DFT results

BEEF-vdW predicts that a neutral native Y interstitial in YZnGa5 intermetallic [P4/mmm, #123] (28-atom cell, from the pure elements) (remark: doubtful: it includes the strain energy of another functional's geometry) has an E_f of -1.94 eV. r2SCAN gives a neutral Ag-site vacancy (site 2 of 2) in Sc5Ag4In intermetallic [P4/mmm, #123] (40-atom cell, from the pure elements) an E_f of 1.46 eV. r2SCAN predicts that a neutral Sc-site vacancy in scandium telluride Sc2Te3 [Immm, #71] (45-atom cell, Te-rich) has an E_f of 1.74 eV. r2SCAN+rVV10+SOC gives a neutral C interstitial in NbRh7 intermetallic [Fm-3m, #225] (32-atom cell, Nb-rich) an E_f of 0.93 eV. PBEsol predicts that a neutral O interstitial in Sr2Ir3AgGa4 [P-4m2] (30-atom cell, from the pure elements) has an E_f of -1.96 eV. HSE06 predicts that a neutral La-site vacancy in lanthanum iridium platinum phosphide La2Ir2Pt2P3 [I-4m2, #119] (36-atom cell, from the pure elements) (remark: doubtful: it includes the strain energy of another functional's geometry) has an E_f of 4.82 eV. HSE06 gives neutral antisite Cu on the Zr sublattice in Zr3NiCu2Al3 intermetallic [P31m, #157] (27-atom cell, from the pure elements) (remark: doubtful: it includes the strain energy of another functional's geometry) an E_f of 2.31 eV. SevenNet-l3i5 (machine-learned potential) predicts that a neutral Sc-site vacancy (next to 2 Pt) in Sc2IrPtIn4 intermetallic [Amm2, #38] (24-atom cell, from the pure elements) has an E_f of 1.96 eV.